{"formula": "CoRh2Pd12", "sg": "C2/m", "xc": "r²SCAN", "remark": "doubtful: the cells may be in different spin or electronic states, so their differences needn't come from the stated change", "magnetization M [Bohr magnetons per atom]": 0.63}
{"formula": "LiVSi2O6", "sg": "C2/c", "case": "(001) face, film thickness 4.9 Å", "xc": "r²SCAN", "magnetization M [Bohr magnetons per atom]": 0.20}
{"formula": "EuIrSn2", "sg": "Cmcm", "case": "(001) surface, 15.0 Å film", "xc": "r²SCAN", "magnetization M [Bohr magnetons per atom]": 1.73}
{"formula": "Ba2NiN2", "sg": "I4/mmm", "case": "(001) face, film thickness 12.6 Å", "xc": "GGA-PBEsol", "magnetization M [Bohr magnetons per atom]": 0.39}
{"formula": "Cs2Ag2CrTe4", "sg": "C2/m", "xc": "r²SCAN", "magnetization M [Bohr magnetons per atom]": 0.30}
{"formula": "V2MnGeN", "sg": "I4/mcm", "xc": "r²SCAN", "magnetization M [Bohr magnetons per atom]": 0.46}
{"formula": "CoAlO4", "sg": "Cmmm", "xc": "r2SCAN+rVV10", "magnetization M [Bohr magnetons per atom]": 0.33}
{"formula": "Cu4MnHgGe2Te8", "sg": "Amm2", "xc": "r²SCAN", "magnetization M [Bohr magnetons per atom]": 0.31}
{"formula": "BaIrGeO6", "sg": "P312", "xc": "HSE", "remark": "not the ground state", "magnetization M [Bohr magnetons per atom]": 0.33}
{"formula": "VTeSe4", "sg": "C2/m", "case": "sheet, 3-layer", "xc": "DFT-LDA", "magnetization M [Bohr magnetons per atom]": 0.17}
{"formula": "Sc2FePt", "sg": "P4/mmm", "case": "(110) face, film thickness 9.0 Å", "xc": "GGA-PBEsol", "magnetization M [Bohr magnetons per atom]": 0.39}
{"formula": "VSn2", "case": "(0001) film, about 7 Å thick, with Al for the outermost Sn", "xc": "GGA-PBEsol", "remark": "doubtful", "magnetization M [Bohr magnetons per atom]": 0.47}